When MgB4O7 (Cmcm) is calculated with r2SCAN meta-GGA, the elastic stiffness constant C44 is 161 GPa, the elastic stiffness constant C55 is 141 GPa and the elastic stiffness constant C66 is 108 GPa.